DFT results

formula; symmetry; functional; result
Sn₂SbO₆; P4₂/mnm; DFT (r2SCAN); "free-carrier plasma frequency 2.68 eV; RMS Fermi velocity 3.72 ×10⁵ m/s; bulk resistivity × electron mean free path 30.3 ×10⁻¹⁶ Ω m²; lowest Drude plasma frequency 2.44 eV; maximum Drude plasma frequency 2.79 eV; product of resistivity and electron mean free path along the most favourable axis 26.7 ×10⁻¹⁶ Ω m²"
MgGa4Al; P-6m2; DFT (r2SCAN); "free-carrier plasma frequency 6.48 eV; RMS Fermi velocity 9.75 ×10⁵ m/s; bulk resistivity × electron mean free path 12.1 ×10⁻¹⁶ Ω m²; lowest Drude plasma frequency 5.60 eV; maximum Drude plasma frequency 6.88 eV; product of resistivity and electron mean free path along the most favourable axis 10.9 ×10⁻¹⁶ Ω m²"
BaPtBiSb; Cmcm; r2SCAN+rVV10; "free-carrier plasma frequency 3.83 eV; RMS Fermi velocity 7.39 ×10⁵ m/s; bulk resistivity × electron mean free path 25.6 ×10⁻¹⁶ Ω m²; lowest Drude plasma frequency 2.47 eV; maximum Drude plasma frequency 4.67 eV; product of resistivity and electron mean free path along the most favourable axis 18.3 ×10⁻¹⁶ Ω m²"
ZrPdPtAl; F-43m; DFT (r2SCAN); "free-carrier plasma frequency 4.78 eV; RMS Fermi velocity 5.05 ×10⁵ m/s; bulk resistivity × electron mean free path 11.3 ×10⁻¹⁶ Ω m²"
Ta₄GeB; P4/mcc; DFT (r2SCAN); "free-carrier plasma frequency 3.79 eV; RMS Fermi velocity 4.90 ×10⁵ m/s; bulk resistivity × electron mean free path 17.3 ×10⁻¹⁶ Ω m²; lowest Drude plasma frequency 3.05 eV; maximum Drude plasma frequency 4.95 eV; product of resistivity and electron mean free path along the most favourable axis 10.3 ×10⁻¹⁶ Ω m²"
BaAuSn; Imm2; DFT (r2SCAN); "free-carrier plasma frequency 2.21 eV; RMS Fermi velocity 4.47 ×10⁵ m/s; bulk resistivity × electron mean free path 52.9 ×10⁻¹⁶ Ω m²; lowest Drude plasma frequency 1.82 eV; maximum Drude plasma frequency 2.63 eV; product of resistivity and electron mean free path along the most favourable axis 39.7 ×10⁻¹⁶ Ω m²"
CeAs (cerium arsenide); Fm-3m; r2SCAN+rVV10; "free-carrier plasma frequency 1.56 eV; RMS Fermi velocity 1.58 ×10⁵ m/s; bulk resistivity × electron mean free path 62.5 ×10⁻¹⁶ Ω m²; spin polarization of the current -45 %"
SrPd₂Cu₃; P6/mmm; DFT (r2SCAN); "free-carrier plasma frequency 5.20 eV; RMS Fermi velocity 7.67 ×10⁵ m/s; bulk resistivity × electron mean free path 14.6 ×10⁻¹⁶ Ω m²"